r2SCAN+U+rVV10 predicts that CrF3·2H2O (P2_1/c, #14) has a me* of 2.20 mₑ.
r2SCAN meta-GGA predicts that Ca3Rh(CN)3 (P6_3/m, #176) has a me* of 0.80 mₑ.
r2SCAN meta-GGA gives Sr2Bi2O5 (P2_1/m, #11) a me* of 0.56 mₑ.
r2SCAN meta-GGA gives YbPS4 (I4_1/acd, #142) a me* of 18.00 mₑ.
r2SCAN+rVV10 predicts that Mg2HgZnSe4 (I-42m) has a me* of 0.16 mₑ.
r2SCAN meta-GGA predicts that BaCd(CO3)2 (R-3, #148) has a me* of 0.85 mₑ.
r2SCAN meta-GGA gives MnS2 (manganese disulfide) (P2_1/c, #14) a me* of 3.40 mₑ.
r2SCAN+rVV10 predicts that ScInSnBr6 (P312, #149) has a me* of 5.30 mₑ.
r2SCAN+rVV10 predicts that SrMgBr4 (P2/m) has a me* of 0.39 mₑ.
r2SCAN meta-GGA predicts that CsLi2(SH)3 (P21/m) has a me* of 0.81 mₑ.
r2SCAN+U gives Ca3Fe2Hf2SiO12 (I4_1/acd, #142) a me* of 46.00 mₑ.
r2SCAN+rVV10 gives C5H9ErN2O8 (C222_1, #20) a me* of 6.10 mₑ.